First-principles data

We ran HSE on Cd2SrBaF8 in Cm and found that its calculated band gap E_g is 5.69 eV.
We ran revPBE0 on SrVF6 in R-3m and found that its calculated band gap E_g is 4.12 eV.
We ran HSE06+D3(BJ) on TiHf2S4Se2 in P3m1 (keeping the Hf2SnS4Se2 lattice) and found that its calculated band gap E_g is 1.02 eV.
When Mo2SSe2Te in R3m (under biaxial strain of +2.4% in the (0001) plane, other dimensions fixed) is calculated with HSE06+D3(BJ), the calculated band gap E_g is 0.42 eV.
When titanium orthosilicate (TiSiO4) in C222_1 (keeping the SnSiO4 lattice) is calculated with r2SCAN50+SOC, the calculated band gap E_g is 9.75 eV.
When In2Se5S in P1 (+1% uniaxial strain along [001]) is calculated with rVV10, the calculated band gap E_g is 0.29 eV.
When B2 TiRu in Pm-3m (+6.75% shear strain between [001] and [110]) is calculated with vdW-DF2, the calculated band gap E_g is 0.00 eV. In experiments on unstrained TiRu (B2, Pm-3m), the band gap is 0 eV (a metal, no gap).
When CoCaOS in Cmc2_1 (applied [010]–[100] shear of +1.5%) is calculated with r2SCAN+rVV10, the calculated band gap E_g is 1.21 eV.